{"formula": "rhombohedral SnPb4Se2Te3", "sg": "R3m", "xc": "DFT-PBEsol", "lowest optical phonon at the zone centre (negative if imaginary) [cm⁻¹]": 32.18}
{"formula": "monoclinic Pb2MgI6", "sg": "C2/m", "xc": "r2SCAN+D3(BJ)", "volume [Å³ per atom]": 40.7}
{"formula": "monoclinic NbCa5O6", "sg": "C2/m", "case": "uniaxially strained by +1.2% along [100]", "xc": "DFT-r2SCAN", "volume [Å³ per atom]": 13.1}
{"formula": "tetragonal CaSrSb", "sg": "I4/mmm", "case": "pressure: 6 GPa", "xc": "BEEF-vdW", "volume [Å³ per atom]": 30.6}
{"formula": "orthorhombic Al4InP3As2", "sg": "Imm2", "xc": "GFN1-xTB (tight binding)", "bulk modulus [GPa]": 67}
{"formula": "monoclinic MoAs2", "sg": "C2/m", "case": "+4.5% [001] uniaxial strain, lateral dimensions fixed", "xc": "MACE-MPA-0 (machine-learned potential)", "lowest optical phonon at the zone centre (negative if imaginary) [cm⁻¹]": 124.8}
{"formula": "tetragonal InCd2AgS4", "sg": "I-42m", "xc": "DFT-HSE06", "volume [Å³ per atom]": 25.2}
{"formula": "rhombohedral Y2SbTe", "sg": "R-3m", "xc": "DFT (LDA)", "energy of formation [eV per atom]": -1.41}
{"formula": "rhombohedral InLiNa2Cl6", "sg": "R3", "xc": "r2SCAN+D3(BJ)-ATM", "highest zone-centre vibration of the computed cell [cm⁻¹]": 287.8}
{"formula": "trigonal TiLi2F6", "sg": "P-31m", "case": "shear strain of +3.38% between the [0001] and [1-100] directions", "xc": "rev-vdW-DF2", "theoretical smallest direct gap [eV]": 4.652}
{"formula": "hexagonal InKO2", "sg": "P63/mmc", "case": "ε_biax = -1% in the (11-20) plane", "xc": "DSH", "theoretical band gap [eV]": 5.24}
{"formula": "NaCl-type BaO", "case": "pressure: 2 GPa", "xc": "AFQMC", "volume [Å³ per atom]": 20.7}
{"formula": "tetragonal Al6Rh4ReMn", "sg": "I4/mmm", "xc": "DFT-r2SCAN", "volume [Å³ per atom]": 13.4}
{"formula": "tetragonal AgCoZr4", "sg": "P4/mmm", "xc": "DFT-PBEsol", "bulk modulus [GPa]": 121}
{"formula": "monoclinic Mg2Ge2PSb3", "sg": "C2", "xc": "r2SCAN+D3(BJ)", "hole mass (harmonic mean over directions) [m_e]": 0.176, "highest zone-centre vibration of the computed cell [cm⁻¹]": 358.7}
{"formula": "TiAg2Sb", "sg": "P4/mmm", "xc": "r2SCAN+SOC", "density of states within about 0.2 eV of the Fermi level [states/eV per atom]": 0.570, "mean Fermi velocity [10⁵ m/s]": 3.873}
{"formula": "tetragonal CdPtW", "sg": "P4/nmm", "case": "ε_biax = -1.5% in the (001) plane", "xc": "SG4", "density of states within about 0.2 eV of the Fermi level [states/eV per atom]": 0.413, "energy relative to the unstrained cell [meV/atom]": 10.05, "mean in-plane stress, positive in tension [GPa]": -6.375}
{"formula": "SnPb4Si3", "sg": "Amm2", "xc": "DFT-PBEsol", "theoretical band gap [eV]": 0.00}
{"formula": "LaMg6In2", "sg": "P4/mmm", "case": "on the lattice of SrMg6In2", "xc": "DFT-PBEsol", "lowest optical phonon at the zone centre (negative if imaginary) [cm⁻¹]": 55.62}
{"formula": "rhombohedral Al6GaP4As3", "sg": "R3m", "case": "ε_biax = -1% in the (11-20) plane", "xc": "DFT-HSE06", "theoretical band gap [eV]": 1.90}
{"formula": "triclinic Sn2Li4Se3STe2", "sg": "P1", "xc": "DFT-HSE06", "mean electron mass [electron masses]": 0.54}
{"formula": "Cu2TeBr6", "sg": "R-3", "case": "+1.2% uniaxial strain along [1-100]", "xc": "r2SCAN+D3(BJ)", "energy relative to the unstrained cell [meV/atom]": 0.384, "uniaxial stress, positive in tension [GPa]": 0.360}
{"formula": "monoclinic InAgSO5", "sg": "C2/c", "xc": "r2SCAN-L", "volume [Å³ per atom]": 13.4}
{"formula": "tetragonal Cd4SSe2Te", "sg": "P4mm", "xc": "rMS-RPBEl", "density of states within about 0.2 eV of the Fermi level [states/eV per atom]": 0.128}